Calculated properties

BiGaAg$_3$Ni$_3$ (Pmm2); PBEsol; cell volume per atom 16.0 Å^3/atom
Bi$_3$Ca$_5$ (P6$_3$/mcm); PBEsol; mass density 5.452 g/cm3; average nearest-neighbour interatomic distance 3.179 angstrom; cell parameter a 9.144 angstrom; cell parameter along the c axis 6.959 angstrom; Ca-site bond distance averaged over the first neighbor shell 3.490 angstrom
NbTiO$_4$ (Cmmm); PBE; cell parameter a 6.683 angstrom; b-axis lattice constant 6.822 angstrom; cell parameter along the c axis 2.987 angstrom; mass density 4.994 g/cm3; average nearest-neighbour interatomic distance 2.005 angstrom; shortest O–neighbor distance in the first coordination shell 1.990 angstrom
Ge7Si3 (R3m), -0.8% biaxial strain in the (10-10) plane; PBE; calculated E$_g$ 0.34 eV
WNbS$_2$Te$_2$, two-dimensional (2D) nanosheet, +1% in-plane biaxial strain; MS2; calculated E$_g$ 0.00 eV
Cu$_4$Ni (C2/m), under biaxial strain of +3% in the (001) plane, other dimensions fixed; PBE (remark: doubtful); energy relative to the unstrained structure 19.28 meV/atom
Ta2Se8I (I422), +0.8% biaxial strain in the (001) plane; PBE; calculated E$_g$ 0.00 eV; vs measured: unstrained Ta2Se8I (I422): band gap = 0.26 eV (full Peierls gap, below 263 K transition, resistivity vs temperature)
Al$_4$CdO$_7$ (C2/c), +2.4% uniaxial deformation along [100]; r2SCAN; cell parameter a 12.94 angstrom; b-axis lattice constant 8.818 angstrom; cell parameter along the c axis 5.398 angstrom; mass density 3.739 g/cm3; average nearest-neighbour interatomic distance 1.795 angstrom; shortest Al–neighbor distance in the first coordination shell 1.732 angstrom
DyFeCo4 (P-6m2), -1% biaxial strain in the (0001) plane; PBEsol; out-of-plane strain normal to (0001) 0.434 %
InAlO3 (R3); SevenNet-l3i5 (machine-learned potential); modulus of rigidity (Hill average) 73.80 GPa; VRH-averaged elastic modulus E 188.6 GPa; C$_{11}$ 306.4 GPa; C$_{12}$ 115.8 GPa; C$_{13}$ 64.71 GPa; C$_{33}$ 207.3 GPa
TiZrBa$_2$O$_6$ (Fm-3m), under biaxial strain of +2% in the (001) plane, other dimensions fixed; PBEsol; wavenumber of the lowest-lying optical phonon at the Brillouin zone centre (negative if imaginary) -106.0 cm^-1
PbScPBr$_2$ (P-6m2), under 3 GPa; HSEsol; calculated E$_g$ 1.22 eV